Computed values

formula; system; theory; remark; lattice parameter a [Å]; lattice parameter c [Å]
wurtzite Al0.67Sc0.33N alloyed with Y at 4.17% of the cation sites; stress-free, one quasi-random Al30Sc16Y2N48 cell; DFT (r2SCAN); not checked against measurements; 3.297; 5.023